We ran PBEsol on Ba3HfSnPbO9 [#156] and found that its bulk modulus B_0 is 146 GPa. We ran HSE06 on CaAsN [#11] and found that its bulk modulus B_0 is 66 GPa.